Calculated properties

crystal & symmetry & theory & ΔH$_f$ [eV per atom] \\
\hline
YSc$_3$Hf & No. 2 & DFT-r2SCAN & 0.07 \\
Sc$_6$Co$_2$Sb & No. 71 & DFT-r2SCAN & -0.39 \\
Ba$_2$ZrTiN$_4$ & No. 99 & DFT-r2SCAN & -1.52 \\
double perovskite Ba$_2$CaReO$_6$ & No. 225 & DFT-r2SCAN & -2.78 \\
Zr$_2$Se & No. 194 & DFT-r2SCAN & -1.02 \\
Cu2ZnO4 & R3m & DFT-r2SCAN & -0.85 \\
CaIn2Ga & P4/mmm & DFT-r2SCAN & -0.35 \\
BaLa$_4$In$_5$ & No. 123 & DFT-r2SCAN & -0.61 \\
Tl$_2$CeNp$_2$Se$_6$ & No. 12 & r2SCAN+rVV10 & -1.48 \\
CaNi3PdB & P6/mmm & DFT-r2SCAN & -0.40 \\
AgNb$_6$Se$_8$ & No. 147 & DFT-r2SCAN & -0.88 \\
La$_4$OS$_4$Cl$_2$ & No. 36 & DFT-r2SCAN & -2.81 \\
Nb$_4$Ni$_2$N & No. 227 & DFT-r2SCAN & -0.65 \\
ZnVSF$_5$ & No. 2 & r2SCAN+U & -2.44 \\
Ho$_2$RhIn$_8$ & No. 123 & DFT-r2SCAN & -0.53 \\
LaIrC & No. 131 & DFT-r2SCAN & -0.56 \\